Simulation summary

Crystal & System & Theory & Weight of C-centered 2p orbitals in the vertical-ionization hole orbital [%] & Root-mean-square radius of the orbital emptied on vertical ionisation [Å] \\
\hline
gaseous GeCpCl3 & name: trichloro(cyclopentadienyl)germane & ωB97M-V//ωB97X-D3(BJ) & 97 & 1.7 \\